r2SCAN+U run on monoclinic InO2W (C2/m, No. 12) finished: 1D u_rms(In) at 298 K = 0.118 Å, 1D u_rms(W) at 298 K = 0.075 Å, 1D u_rms(O) at 298 K = 0.089 Å
DFT-r2SCAN run on hexagonal EuGaSn (P63/mmc, No. 194) finished: 1D u_rms(Eu) at 298 K = 0.106 Å, 1D u_rms(Ga) at 298 K = 0.112 Å, 1D u_rms(Sn) at 298 K = 0.100 Å
r2SCAN+rVV10 run on monoclinic AsCa2SbZn (P21/m, No. 11) finished: 1D u_rms(Ca) at 298 K = 0.122 Å, 1D u_rms(Zn) at 298 K = 0.125 Å, 1D u_rms(Sb) at 298 K = 0.114 Å, 1D u_rms(As) at 298 K = 0.109 Å
DFT-r2SCAN run on orthorhombic Al2CaS2Se2 (Cccm, No. 66) finished: 1D u_rms(Ca) at 298 K = 0.132 Å, 1D u_rms(Al) at 298 K = 0.101 Å, 1D u_rms(Se) at 298 K = 0.105 Å, 1D u_rms(S) at 298 K = 0.106 Å
DFT-r2SCAN run on cubic AlCr5S8 (F-43m, No. 216) finished: 1D u_rms(Al) at 298 K = 0.080 Å, 1D u_rms(Cr) at 298 K = 0.078 Å, 1D u_rms(S) at 298 K = 0.080 Å
r2SCAN+U run on rhombohedral O8RbS2V (R-3, No. 148) finished: 1D u_rms(Rb) at 298 K = 0.157 Å, 1D u_rms(V) at 298 K = 0.092 Å, 1D u_rms(S) at 298 K = 0.093 Å, 1D u_rms(O) at 298 K = 0.118 Å
DFT-r2SCAN run on α-praseodymium metaborate finished: 1D u_rms(Pr) at 298 K = 0.065 Å, 1D u_rms(B) at 298 K = 0.071 Å, 1D u_rms(O) at 298 K = 0.087 Å
r2SCAN+rVV10 run on rhombohedral PrRbS2 (R-3m, No. 166) finished: 1D u_rms(Rb) at 298 K = 0.126 Å, 1D u_rms(Pr) at 298 K = 0.090 Å, 1D u_rms(S) at 298 K = 0.097 Å
DFT-r2SCAN run on monoclinic O9Sb3Y (P21/m, No. 11) finished: 1D u_rms(Y) at 298 K = 0.063 Å, 1D u_rms(Sb) at 298 K = 0.052 Å, 1D u_rms(O) at 298 K = 0.075 Å
DFT-r2SCAN run on hexagonal Pb3SiZr5 (P63/mcm, No. 193) finished: 1D u_rms(Zr) at 298 K = 0.076 Å, 1D u_rms(Pb) at 298 K = 0.074 Å, 1D u_rms(Si) at 298 K = 0.085 Å
r2SCAN+rVV10 run on BeTe (R-3m) finished: 1D u_rms(Be) at 298 K = 0.128 Å, 1D u_rms(Te) at 298 K = 0.113 Å
r2SCAN+rVV10 run on K5AuO2Te (P4/mmm) finished: 1D u_rms(K) at 298 K = 0.152 Å, 1D u_rms(Au) at 298 K = 0.110 Å, 1D u_rms(O) at 298 K = 0.123 Å, 1D u_rms(Te) at 298 K = 0.130 Å
DFT-r2SCAN run on Cu3NbSe2S2 (Cmm2) finished: 1D u_rms(Cu) at 298 K = 0.120 Å, 1D u_rms(Nb) at 298 K = 0.078 Å, 1D u_rms(Se) at 298 K = 0.099 Å, 1D u_rms(S) at 298 K = 0.099 Å
DFT-r2SCAN run on monoclinic Ag3GeS2Se2 (C2, No. 5) finished: 1D u_rms(Ag) at 298 K = 0.186 Å, 1D u_rms(Ge) at 298 K = 0.127 Å, 1D u_rms(Se) at 298 K = 0.146 Å, 1D u_rms(S) at 298 K = 0.146 Å
DFT-r2SCAN run on cubic Al3Fe2Si (Fd-3m, No. 227) finished: 1D u_rms(Fe) at 298 K = 0.062 Å, 1D u_rms(Al) at 298 K = 0.074 Å, 1D u_rms(Si) at 298 K = 0.070 Å
r2SCAN+rVV10 run on Ba3AlS4Br (Pnma) finished: 1D u_rms(Ba) at 298 K = 0.109 Å, 1D u_rms(Al) at 298 K = 0.092 Å, 1D u_rms(S) at 298 K = 0.117 Å, 1D u_rms(Br) at 298 K = 0.119 Å